Simulation summary

- Ni6GeSi5 (Pmm2), -3.6% biaxial strain in the (001) plane, other dimensions held: PET-OMat-S (machine-learned potential) total energy per atom referenced to zero strain 38.69 meV/atom, mean biaxial stress (tension positive) -16.11 GPa